| Formula | Case | Functional | Remark | Core-level O 1s binding-energy shift (relative to its element's mean in the defect-free film) [eV] |
|---|---|---|---|---|
| amorphous In-Ga-O with In:Ga = 1:2 | O atom (neighbours Ga at 1.98 Å (which has 5 O), In at 2.13 Å (5 O), Ga at 2.14 Å (6 O), In at 2.22 Å (6 O)), no defects, quench #2 | r2SCAN ΔSCF | not checked against measurements; a learned potential made the glass | -0.03 |